MgCaBa (P4/nmm)
functional: vdW-DF-cx
remark: doubtful: it includes the strain energy of another functional's geometry
ΔE<sub>f</sub>: -0.04 eV per atom

Hf2RuCu (Fm-3m), +1.6% uniaxial strain along [110], other dimensions held
functional: PBEsol
lowest q = 0 optical phonon frequency ν<sub>opt</sub> (minus sign if imaginary): 105.3 cm⁻¹

Ga<sub>3</sub>Y<sub>6</sub>Mg<sub>2</sub>Si (I4mm), -0.8% biaxial strain in the (001) plane
functional: r2SCAN
near-Fermi-level density of states (DOS, window half-width ≈ 0.4 eV): 0.593 states/eV per atom
strain-induced change in total energy: 0.890 meV atom⁻¹
mean in-plane normal stress in the tension-positive convention: -0.590 GPa

NiLaY<sub>2</sub> (P4mm)
functional: r²SCAN+rVV10
ΔE<sub>f</sub>: -0.07 eV per atom

GaNiFeMn (F-43m)
functional: HSE06
remark: doubtful: the run may have ended in a false, metastable or unconverged electronic or spin state; without LO-TO splitting
highest-frequency Γ mode without LO–TO splitting: 289 cm⁻¹

SnTiTe<sub>4</sub> (I-4)
functional: HSE06
computed VBM–CBM gap: 0.57 eV

aluminum sulfide (Imm2)
functional: PET-MAD-S 1.6 (machine-learned potential)
atomic volume: 21.8 Å³/atom

AuRb<sub>4</sub>Cl<sub>3</sub> (Cmmm)
functional: r2SCAN
remark: without LO-TO splitting
highest-frequency Γ mode without LO–TO splitting: 134 cm⁻¹

PbZnAg<sub>2</sub>S<sub>4</sub> (I-4)
functional: LDA
remark: doubtful: differences from other cells or methods may come from unequal k-meshes, smearings or other settings; without LO-TO splitting
highest-frequency Γ mode without LO–TO splitting: 311 cm⁻¹

SnCuPdZr (F-43m)
functional: PET-MAD-S 1.6 (machine-learned potential)
lowest q = 0 optical phonon frequency ν<sub>opt</sub> (minus sign if imaginary): 109.7 cm⁻¹

Zn<sub>3</sub>Hg<sub>3</sub>Se<sub>2</sub>S<sub>2</sub>Te<sub>2</sub> (Cm)
functional: r²SCAN+D3(BJ)
ΔE<sub>f</sub>: -0.46 eV per atom

barium aluminum niobate (Fm-3m), +1.2% uniaxial strain along [111]
functional: DSH
computed VBM–CBM gap: 5.54 eV

CoReB<sub>2</sub> (Amm2)
functional: PBEsol
atomic volume: 8.8 Å³/atom

AlCsS<sub>2</sub> (Ama2)
functional: r2SCAN
atomic volume: 34.8 Å³/atom

Zn<sub>3</sub>Te<sub>2</sub>O (Cmc2<sub>1</sub>)
functional: r2SCAN
atomic volume: 21.4 Å³/atom

MgPd<sub>2</sub>Pt (P4/mmm)
functional: LDA
atomic volume: 14.5 Å³/atom

V<sub>2</sub>TiTa<sub>3</sub>N<sub>6</sub> (P-6)
functional: SCAN+rVV10
ΔE<sub>f</sub>: -1.38 eV per atom

Zr2VSi2Ge (Cmmm)
functional: PBEsol
remark: without LO-TO splitting
highest-frequency Γ mode without LO–TO splitting: 372 cm⁻¹

cesium hexafluoroaurate (R-3m), +1% biaxial strain in the (0001) plane
functional: PET-MAD-S 1.6 (machine-learned potential)
lowest q = 0 optical phonon frequency ν<sub>opt</sub> (minus sign if imaginary): -50.31 cm⁻¹

VGaO2 (R-3m)
functional: HSE06
remark: doubtful: the cells may be in different spin or electronic states, so their differences needn't come from the stated change
atomic volume: 10.7 Å³/atom

Sn4SeTe3 (R-3m)
functional: LC-ωPBE
computed VBM–CBM gap: 3.35 eV

AgRbI<sub>2</sub>O<sub>6</sub> (Pm)
functional: PBEsol
average distance from the Ag site to its 12 nearest neighbors: 3.107 Å

MgHgSe2 (P-4m2), +3.6% biaxial strain in the (001) plane, other dimensions held
functional: r2SCAN
remark: without LO-TO splitting
highest-frequency Γ mode without LO–TO splitting: 245 cm⁻¹

Ta2SiP (P4mm)
functional: RPA@r²SCAN
ΔE<sub>f</sub>: -0.46 eV per atom

Al4SiC4 (P63mc), +0.75% biaxial strain in the (0001) plane
functional: HSE06
remark: without LO-TO splitting
highest-frequency Γ mode without LO–TO splitting: 930 cm⁻¹

YIn2AlN4 (I-4), on the lattice of ScIn2AlN4
functional: HSE06
computed VBM–CBM gap: 2.47 eV

Pb<sub>2</sub>In<sub>2</sub>KCs (P4mm), +2.25% shear strain between [100] and [001]
functional: r2SCAN
average nearest-neighbour interatomic distance: 3.308 Å
minimum first-shell coordination distance d<sub>min</sub> of In: 3.094 Å
longest In–X distance (X = first-shell neighbor): 3.140 Å

AlInO<sub>3</sub> (P2<sub>1</sub>/m)
functional: HSE06
computed VBM–CBM gap: 4.20 eV

GaLiSTe (Cc)
functional: HSE06
Debye temperature derived from elastic moduli: 248.5 K

AlZnNi<sub>3</sub>Ca (P2/m)
functional: PBEsol
remark: without LO-TO splitting
highest-frequency Γ mode without LO–TO splitting: 370 cm⁻¹

BiAgSr (P6<sub>3</sub>mc)
functional: PBEsol
lattice constant a: 4.884 Å
c-axis length: 8.198 Å
calculated density: 7.933 g/cm^3
average nearest-neighbour interatomic distance: 3.015 Å

Ir<sub>2</sub>Nb (I4/mmm)
functional: MACE-MPA-0 (machine-learned potential)
remark: doubtful: the cell is unstable against strain in DFT
C<sub>11</sub>: 227.8 GPa
C<sub>12</sub>: 395.0 GPa
C<sub>13</sub>: 201.4 GPa
C<sub>33</sub>: 260.6 GPa
C<sub>44</sub>: 61.22 GPa